Computed values

- bare (110)-oriented tungsten surface, surface W atom (bonded to 10 W, and to B and Cl of the adsorbate; level with the adsorbate-free surface's top heavy atom; one of 2 alike) beside the adsorbed product of the step BCl3 → BCl2* + Cl*, coverage 0.88 per nm²: RPBE ΔSCF on r2SCAN+rVV10 geometries (remark: its lab check passed, but had no case like this; the product may have lower forms) EB(W 4f7/2) (EF = 0, calibrated to one experimental line) 31.27 eV, ΔEB(W 4f7/2) relative to the substrate line -0.12 eV